Computed values

Y₂NiP₂ (P6₃/mmc) was studied in r2SCAN, where its distance between the nearest nickel and phosphorus atoms equals 2.27 Å and its distance between the nearest yttrium and phosphorus atoms equals 2.81 Å.

CuSeO₄·5H₂O (P1̄) was studied in r2SCAN+rVV10, where its distance between the nearest hydrogen and oxygen atoms equals 0.97 Å, its distance between the nearest selenium and oxygen atoms equals 1.64 Å and its distance between the nearest copper and oxygen atoms equals 1.91 Å.

Within r2SCAN+U+rVV10, Cs3TlV2Br9 (C2/m) is found to have a distance between the nearest vanadium and bromine atoms of 2.53 Å, a distance between the nearest thallium and bromine atoms of 3.07 Å and a distance between the nearest cesium and bromine atoms of 3.79 Å.

Within r2SCAN, Hf5MoN6 (C2/m) is found to have a distance between the nearest hafnium and nitrogen atoms of 2.21 Å and a distance between the nearest molybdenum and nitrogen atoms of 2.28 Å.

La3PtAl3Ge2 (P-62m) was studied in r2SCAN, where its distance between the nearest platinum and aluminum atoms equals 2.72 Å, its distance between the nearest aluminum and germanium atoms equals 2.96 Å and its distance between the nearest lanthanum and platinum atoms equals 3.04 Å.

SrLa₃Ag₄ (P4/mmm) was studied in r2SCAN, where its distance between the nearest lanthanum and silver atoms equals 3.27 Å and its distance between the nearest strontium and silver atoms equals 3.36 Å.

GaAl₁₄Si (Amm2) was studied in r2SCAN, where its distance between the nearest aluminum and silicon atoms equals 2.79 Å, its closest Al–Al contact distance equals 2.80 Å and its distance between the nearest gallium and aluminum atoms equals 2.80 Å.

Sc₄NiSi₈ (Pmm2) was studied in r2SCAN, where its distance between the nearest nickel and silicon atoms equals 2.20 Å, its closest Si–Si contact distance equals 2.35 Å and its distance between the nearest scandium and silicon atoms equals 2.75 Å.

Within r2SCAN, CaRuBN (P4/nmm) is found to have a distance between the nearest boron and nitrogen atoms of 1.37 Å, a distance between the nearest ruthenium and boron atoms of 2.31 Å and a distance between the nearest calcium and nitrogen atoms of 2.41 Å.

LaGeTe₃ (P2₁/c) was studied in r2SCAN+rVV10, where its closest Ge–Ge contact distance equals 2.42 Å, its distance between the nearest germanium and tellurium atoms equals 2.56 Å and its distance between the nearest lanthanum and tellurium atoms equals 3.25 Å.

Within r2SCAN+rVV10, C7H2Cl3N (P21/c) is found to have a distance between the nearest carbon and hydrogen atoms of 1.08 Å, a distance between the nearest carbon and nitrogen atoms of 1.17 Å, a closest C–C contact distance of 1.38 Å and a distance between the nearest carbon and chlorine atoms of 1.71 Å.

Within r2SCAN+rVV10, CdSb₂H₄F₁₆ (P1̄) is found to have a distance between the nearest hydrogen and fluorine atoms of 0.96 Å, a distance between the nearest antimony and fluorine atoms of 1.86 Å and a distance between the nearest cadmium and fluorine atoms of 2.20 Å.

Within r2SCAN+U, CsNiCr₂O₈ (P1̄) is found to have a distance between the nearest chromium and oxygen atoms of 1.61 Å, a distance between the nearest nickel and oxygen atoms of 1.87 Å and a distance between the nearest cesium and oxygen atoms of 3.09 Å.

Within r2SCAN+rVV10, C₁₀H₁₁FeN₄O₃S (P1̄) is found to have a distance between the nearest nitrogen and hydrogen atoms of 1.03 Å, a distance between the nearest carbon and hydrogen atoms of 1.08 Å, a distance between the nearest oxygen and nitrogen atoms of 1.17 Å, a distance between the nearest carbon and oxygen atoms of 1.23 Å, a distance between the nearest carbon and nitrogen atoms of 1.35 Å and a distance between the nearest iron and nitrogen atoms of 1.67 Å.

Within r2SCAN, Ra₂AcTaO₆ (C2/m) is found to have a distance between the nearest tantalum and oxygen atoms of 2.01 Å, a distance between the nearest actinium and oxygen atoms of 2.47 Å and a distance between the nearest radium and oxygen atoms of 2.82 Å.

Within r2SCAN+rVV10, Ba₂RhN (P4/mmm) is found to have a distance between the nearest rhodium and nitrogen atoms of 1.90 Å and a distance between the nearest barium and nitrogen atoms of 2.83 Å.

La₆N₃SeS₂ (C2/m) was studied in r2SCAN, where its distance between the nearest lanthanum and nitrogen atoms equals 2.61 Å, its distance between the nearest lanthanum and sulfur atoms equals 2.96 Å and its distance between the nearest lanthanum and selenium atoms equals 3.02 Å.

InCrI6 (C2) was studied in r2SCAN+U+rVV10, where its distance between the nearest chromium and iodine atoms equals 2.75 Å and its distance between the nearest indium and iodine atoms equals 2.90 Å.

Within r2SCAN, CaLa₂Sn₂ (P4/mbm) is found to have a closest Sn–Sn contact distance of 2.89 Å, a distance between the nearest calcium and tin atoms of 3.29 Å and a distance between the nearest lanthanum and tin atoms of 3.35 Å.

Within r2SCAN+rVV10, C13H13BrO3S (P-1) is found to have a distance between the nearest hydrogen and oxygen atoms of 1.02 Å, a distance between the nearest carbon and hydrogen atoms of 1.08 Å, a distance between the nearest carbon and oxygen atoms of 1.23 Å, a closest C–C contact distance of 1.37 Å, a distance between the nearest carbon and sulfur atoms of 1.74 Å and a distance between the nearest carbon and bromine atoms of 1.91 Å.

Ti4CSb2N (P-3m1) was studied in r2SCAN, where its distance between the nearest titanium and nitrogen atoms equals 2.13 Å, its distance between the nearest titanium and carbon atoms equals 2.17 Å and its distance between the nearest titanium and antimony atoms equals 2.86 Å.

Sn3Sb2Se6 (P-3) was studied in r2SCAN+rVV10, where its distance between the nearest antimony and selenium atoms equals 2.63 Å and its distance between the nearest tin and selenium atoms equals 2.94 Å.

Ce₂YNi₂Si₂ (R3̄m) was studied in r2SCAN, where its distance between the nearest nickel and silicon atoms equals 2.37 Å, its closest Ce–Ce contact distance equals 2.87 Å and its distance between the nearest yttrium and silicon atoms equals 3.04 Å.

Within r2SCAN+rVV10, C₁₀H₆N₂O₄S (P1̄) is found to have a distance between the nearest hydrogen and nitrogen atoms of 1.03 Å, a distance between the nearest carbon and hydrogen atoms of 1.08 Å, a distance between the nearest carbon and oxygen atoms of 1.21 Å, a distance between the nearest oxygen and nitrogen atoms of 1.22 Å, a closest C–C contact distance of 1.35 Å and a distance between the nearest carbon and sulfur atoms of 1.74 Å.

Ti₄Nb₂Ge₃N₃ (C2/c) was studied in r2SCAN, where its distance between the nearest titanium and nitrogen atoms equals 2.06 Å, its distance between the nearest niobium and nitrogen atoms equals 2.16 Å and its distance between the nearest titanium and germanium atoms equals 2.70 Å.

Co₂Zn₂Ga (P4/mbm) was studied in r2SCAN, where its closest Co–Co contact distance equals 2.24 Å, its distance between the nearest cobalt and gallium atoms equals 2.30 Å and its distance between the nearest cobalt and zinc atoms equals 2.55 Å.

Li₅NiCl₈ (Cmmm) was studied in r2SCAN+U, where its distance between the nearest nickel and chlorine atoms equals 2.27 Å and its distance between the nearest lithium and chlorine atoms equals 2.48 Å.

Y5Ga2Sn2 (Cmce) was studied in r2SCAN, where its closest Ga–Ga contact distance equals 2.68 Å, its distance between the nearest yttrium and gallium atoms equals 3.09 Å and its distance between the nearest yttrium and tin atoms equals 3.12 Å.

Mg₂NiIr (P4/mmm) was studied in r2SCAN, where its distance between the nearest magnesium and iridium atoms equals 2.65 Å and its distance between the nearest magnesium and nickel atoms equals 2.65 Å.

NaSi₂P₃ (C2) was studied in r2SCAN, where its distance between the nearest silicon and phosphorus atoms equals 2.22 Å and its distance between the nearest sodium and phosphorus atoms equals 2.94 Å.

(NH₄)₂Pd(C₂O₄)₂·2H₂O (P2₁/c) was studied in r2SCAN+rVV10, where its distance between the nearest hydrogen and oxygen atoms equals 0.97 Å, its distance between the nearest nitrogen and hydrogen atoms equals 1.03 Å, its distance between the nearest carbon and oxygen atoms equals 1.22 Å and its distance between the nearest palladium and oxygen atoms equals 2.01 Å.

Ba₄PoO₆ (R3̄c) was studied in r2SCAN, where its distance between the nearest polonium and oxygen atoms equals 2.29 Å and its distance between the nearest barium and oxygen atoms equals 2.67 Å.